| Crystal | Functional | Remark | Result |
|---|---|---|---|
| low-density amorphous InGaZnO4 (5.24 g/cm³) with one O atom replaced by N | HSE06 | a learned potential made the glass; not checked against measurements, and a related check on crystals missed; a single hole may be bound too weakly | standard deviation among sites of the thermodynamic charge transition level (+1/0) 0.37 eV; standard deviation among sites of the thermodynamic charge transition level (0/-1) 0.35 eV; standard deviation over sites of the (+1/0) transition level above the valence band maximum 0.37 eV; standard deviation over sites of the (0/-1) transition level above the valence band maximum 0.36 eV |
| chlorine-on-oxygen substitutional defect in amorphous indium-gallium-zinc oxide (In:Ga:Zn molar ratio of 3:2:1) | DD-PBE0 | a learned potential made the glass; not checked against measurements; some of its traps are shallow in r2SCAN, and may ionise in a larger cell | standard deviation among sites of the thermodynamic charge transition level (+1/-1) 0.35 eV |